compound & space group & theory & result \\
\hline
intermetallic La$_2$Ni$_2$Sn$_3$ & #63 & r2SCAN & interband ε$_2$ at 0.5 eV 37; interband ε$_2$ at 0.75 eV 35; interband ε$_2$ at 1 eV 27; interband ε$_2$ at 1.25 eV 25; interband ε$_2$ at 1.5 eV 24; interband ε$_2$ at 2 eV 17 \\
intermetallic LiCu$_2$Sn & #194 & r2SCAN & interband ε$_2$ at 0.5 eV 11; interband ε$_2$ at 0.75 eV 13; interband ε$_2$ at 1 eV 7.0; interband ε$_2$ at 1.25 eV 5.9; interband ε$_2$ at 1.5 eV 11; interband ε$_2$ at 2 eV 5.1 \\
intermetallic Y$_4$ScAg & #123 & r2SCAN & interband ε$_2$ at 0.5 eV 33; interband ε$_2$ at 0.75 eV 28; interband ε$_2$ at 1 eV 26; interband ε$_2$ at 1.25 eV 24; interband ε$_2$ at 1.5 eV 19; interband ε$_2$ at 2 eV 15 \\
barium lanthanum silver silicide (BaLaAgSi$_3$) & #69 & r2SCAN & interband ε$_2$ at 3 eV 14; interband ε$_2$ at 5 eV 8.4 \\
intermetallic YThPd$_2$ & #38 & r2SCAN & interband ε$_2$ at 0.5 eV 79; interband ε$_2$ at 0.75 eV 46; interband ε$_2$ at 1 eV 26; interband ε$_2$ at 1.25 eV 19; interband ε$_2$ at 1.5 eV 17; interband ε$_2$ at 2 eV 15 \\
TiTaW4 & Cmmm & r2SCAN & interband ε$_2$ at 3 eV 21; interband ε$_2$ at 5 eV 25 \\
Cu5SnP & P4/mmm & r2SCAN & interband ε$_2$ at 3 eV 17; interband ε$_2$ at 5 eV 7.4 \\
Zr2PtZn16 & R3m & r2SCAN & interband ε$_2$ at 0.5 eV 81; interband ε$_2$ at 0.75 eV 57; interband ε$_2$ at 1 eV 37; interband ε$_2$ at 1.25 eV 27; interband ε$_2$ at 1.5 eV 24; interband ε$_2$ at 2 eV 20 \\